- Y-Tl compound YTl in No. 166: WC average DOS within approximately ±0.4 eV of the Fermi level 0.663 states/eV per atom